Computed values

Cu (111), bare, inhibitor layer of (dimethylamino)trimethylsilane (bound by SiMe3(NMe2) → SiC5H14N* + ½ H2), 1.48 nm² of surface per supercell by r2SCAN+rVV10 (remark: this method missed its lab check on layers' densities and losses; the full layer is unfavourable at 200 °C and 100 Pa; the full layer's count is a toss-up; this layer may not form) → saturation coverage, until sites run out or further molecules gain over 0.5 eV less than the first 2.0 molecules per nm²
adsorbed AlF3 on Al-terminated RuAl(100) by detailed balance with unit sticking on r2SCAN+rVV10//rev-vdW-DF2 (remark: the same calculation in rev-vdW-DF2 missed its lab check on binding energies) → desorption rate constant at 200 °C, log10(k/s⁻¹) -14.4, desorption rate constant at 300 °C, log10(k/s⁻¹) -8.9, desorption rate constant at 400 °C, log10(k/s⁻¹) -5.1